Computed values

- Cd2SbTaAs4 (Pmm2), Se substituting for As (next to 2 Cd and 2 Sb), 1 in 16: PBEsol ΔV/V (per-atom volumes) -2.000 %
- hexagonal close-packed Zn, Ni at a substitutional site (Ni(Zn)), substituted fraction x = 1/36: r2SCAN (remark: doubtful: the k-mesh, or the interpolation on it, may be too coarse) ΔV/V (per-atom volumes) -5.140 %
- Al4AsN3 (P-43m), P at the N position (P(N)), substituted fraction x = 1/12: PBE (remark: doubtful) ΔV/V (per-atom volumes) 3.595 %
- 4H-Cu (P63/mmc), Zn substituting for Cu (site 1 of 2), 25% Zn: PBE (remark: doubtful) ΔV/V (per-atom volumes) 4.585 %